Calculations on ordered Sn0.5Ge0.5Te0.75Se0.25 (Cm) with PBE (remark: doubtful: the cell and its end members may not have kept one structure) yield an energy of mixing from SnGeTe2 and SnGeSe2 in the Cm structure of 3.876 meV/atom.
Calculations on a neutral In vacancy (V_In) (site 1 of 3) in In3Ga2AlN6 (P3m1) (vs. pure elements, 36 atoms/cell) with MACE-MPA-0 (machine-learned potential) yield a defect formation energy of 5.04 eV.
Calculations on a two-dimensional crystal of ordered Bi2Se0.5S2.5 (Pm) (1L) with PBE+D3(BJ) yield a mean distance to the nearest neighbour of 2.785 Å, a height between the outermost atoms of 6.789 Å, a lattice constant a of 4.019 Å and a lattice constant b of 6.961 Å.
Calculations on a neutral vanadium vacancy (Vac_V) (15-fold site) in pentavanadium trisilicide (P6_3/mcm) (32-atom simulation cell, V-rich chemical potentials) with PET-OMat-S (machine-learned potential) yield a defect formation energy of 2.67 eV.
With r²SCAN, we obtain for W2SiGe (Pmm2) a density of states within about 0.4 eV of the Fermi level of 0.338 states/eV per atom.
With PBEsol, we obtain for a (110) slab of ordered Sn0.5Si0.5O2 (C222_1) (15.3 Å thin film) an electron affinity of 5.72 eV.
With PBE, we obtain for a (100) slab of ordered Ta0.5Nb0.5As0.5P0.5 (Imm2) (6.7 Å thin film) a calculated band gap of 0.00 eV.
With PBE, we obtain for a (010) slab of NaLaNi2O4 (Amm2) (7.3 Å thin film) a surface energy of 0.69 J/m2.
With MACE-MPA-0+D3(BJ) (machine-learned potential), we obtain for hafnium silicate (Ima2) an energy of formation of -3.10 eV/atom. When HfSiO4 (hafnon (zircon structure), I41/amd) is measured, the formation enthalpy is -2050.6 kJ/mol (298 K, drop solution calorimetry).
Calculations on a Fe dopant on a Ni site (Fe_Ni) in MnP-type nickel germanide (12.5% Fe doping) with LDA yield a density of states within about 0.4 eV of the Fermi level of 0.371 states/eV per atom.
Calculations on a H dopant on an O site (H_O) in Ge2N2O (Cmc2_1) (16.7% H doping) with PBEsol+D3(BJ) yield a net spin moment of the cell of 0.999 μB and a largest spin moment on one atom of 0.175 μB.
With r²SCAN, we obtain for TiTaSi4 (C2/m) a calculated band gap of 0.00 eV.
With PBEsol, we obtain for a neutral Cs vacancy (V_Cs) in alpha-cesium chloride (Pm-3m) (cell size N_atoms = 32) a mean outward shift of the defect site's first shell of neighbours of 0.121 Å and a largest shift of a host atom of 0.224 Å.
With PET-MAD-S 1.6 (machine-learned potential), we obtain for a Pb dopant on an Al site (Pb_Al) (4-fold site) in Pt2TiAl6 (C2/m) (1/24 substitution) a substitution energy of 2.07 eV.
Calculations on HfWO4 (P2_1/c) with PET-OMat-S (machine-learned potential) yield a shear modulus (Hill average) of 86.15 GPa, a Young's modulus (Hill average) of 227.7 GPa, a Poisson's ratio (Hill average) of 0.322, a longitudinal speed of sound in a polycrystal of 5.914 km/s, a transverse speed of sound in a polycrystal of 3.033 km/s and an elastic Debye temperature of 434.7 K.
Calculations on the (10-10) surface of wurtzite ZnTe (P63mc) (11.1 Å film) with PBEsol yield a mean distance to the nearest neighbour of 2.584 Å, a distance between the film's outermost nuclei of 9.149 Å and a shortest distance between two atoms of 2.520 Å.
With r²SCAN, we obtain for a film with its surfaces parallel to the (110) planes of NiCuAl (approximately 12 Å thick, with In on the outermost Al sites) a density of states within about 0.2 eV of the Fermi level of 0.447 states/eV per atom.
Calculations on a (11-20) slab of In2GaP2Sb (P3m1) (6.4 Å thin film) with WC (remark: doubtful: it includes the strain energy of another functional's geometry) yield a surface energy of 0.53 J/m2.
With vdW-DF, we obtain for rhombohedral bismuth selenide (R-3m) a calculated smallest direct gap of 0.304 eV. In the lab, it shows a band gap of 0.27 eV (tetradymite, 298 K).
With r²SCAN, we obtain for Mg6AlSn (P-6m2) a volume of 21.3 Å³/atom.
Calculations on the (100) surface of Al2Ga3P5 (I-4m2) (7.8 Å film) with LDA yield an ionization energy of 5.65 eV.
Calculations on a N dopant on an O site (N_O) (next to 2 Mg and 2 Zn) in ordered Mg0.25Zn0.75O (Pmm2) (25% N doping) with LDA+U (remark: doubtful) yield a net spin moment of the cell of 0.001 μB and a largest spin moment on one atom of 0.000 μB.
Calculations on a neutral Ti vacancy (V_Ti) in titanium orthosilicate (Cmmm) (cell size N_atoms = 24) with PBE yield a mean outward shift of the defect site's first shell of neighbours of 0.105 Å and a largest shift of a host atom of 0.241 Å.
Calculations on tetragonal thallium indium diselenide (I4/mcm) with RPBE yield a mean electron mass of 0.40 m_e.